r2SCAN+D3(BJ)-ATM predicts that Cs2SeS2 (Cmc2_1) has an energy of formation of -1.06 eV per atom.